Calculated properties

| crystal | space group | functional | ΔHf [eV per atom] |
|---|---|---|---|
| Ni3Pt6CoFe2 | #12 | PBEsol | -0.1 |